crystal, system, method, remark, result
O-vacancy defect near the interface of an amorphous SiO2 film on amorphous InGaZnO4 (model #2), "0.4 Å into the amorphous SiO2 from interface 1, total charge +1, reaction: H in the O vacancy → the vacancy + H on a nearby anion", r²SCAN + harmonic transition-state theory, one path at one site in one model; may include a change elsewhere in the stack; only H's modes are counted; no tunnelling; not checked against measurements, k_H/k_D for the forward reaction at 125 °C 2.3; k_H/k_D for the forward reaction at 400 °C 1.7
an O vacancy near the interface of HfO2/SiO2 on Si(001), "0.3 Å into the Si from interface 1, the upper (001) face of Si against SiO2, total charge 0, reaction: among the atoms of Si-Si + HCl, a step that breaks Si-Si, Hf-Cl and O-H and forms Si-H, Si-Cl and Si-H", r²SCAN + harmonic transition-state theory, "one path at one site in one model; a more direct path may be much lower; an end point may not be fully relaxed; more than one step, with one saddle converged; only H's modes are counted; no tunnelling; not checked against measurements", k_H/k_D for the forward reaction at 125 °C 3.4; k_H/k_D for the forward reaction at 400 °C 2.1
SiO2/Si0.75Ge0.25(001) strained to Si, "Si dangling bond (backed by two Si and one Ge, a centre of the Pb family) near the interface, 0.9 Å into the Si0.75Ge0.25 from interface 1, total charge +1, reaction: Si-H + H in a bond of the channel → bare Si + H2", r²SCAN + harmonic transition-state theory, one path at one site in one model; the reactants have a lower arrangement; a lower spin state wasn't relaxed; only H's modes are counted; no tunnelling; the same calculation in HSE06 missed its lab check, k_H/k_D for the forward reaction at 125 °C 2.0; k_H/k_D for the forward reaction at 400 °C 1.6
a regular O atom near the interface of amorphous Al2O3 on bixbyite In2O3(001), "1.2 Å into the amorphous Al2O3 from interface 1, total charge +1, reaction: O-H → H on another O, sought towards the channel's middle", r²SCAN + harmonic transition-state theory, "one path at one site in one model; only H's modes are counted, with one too many at the saddle; no tunnelling; not checked against measurements", k_H/k_D for the forward reaction at 125 °C 1.2; k_H/k_D for the forward reaction at 400 °C 1.1
regular Si-O bond near the interface of nitrided SiO2 on Si(001), "0.9 Å into the amorphous SiO2 from interface 1, total charge 0, reaction: among the atoms of Si-O + H2, a step that breaks H-H and forms Si-H and O-H", r²SCAN + harmonic transition-state theory, "one path at one site in one model; a more direct path may be much lower; a higher saddle may be missing; only H's modes are counted, with one too many at the saddle; no tunnelling; not checked against measurements", k_H/k_D for the forward reaction at 125 °C 0.4; k_H/k_D for the forward reaction at 400 °C 0.7; k_H/k_D for the reverse reaction at 125 °C 1.0; k_H/k_D for the reverse reaction at 400 °C 1.0
host O atom near the interface of a-HfO2 on a-InGaZn4O7, "0.9 Å into the amorphous InGaZn4O7 from interface 2, total charge +1, reaction: O-H → H on another O, sought towards the channel's middle", r²SCAN + harmonic transition-state theory, "one path at one site in one model; only H's modes are counted, with one too many at the saddle; no tunnelling; not checked against measurements", k_H/k_D for the forward reaction at 125 °C 0.8; k_H/k_D for the forward reaction at 400 °C 0.8; k_H/k_D for the reverse reaction at 125 °C 0.9; k_H/k_D for the reverse reaction at 400 °C 0.9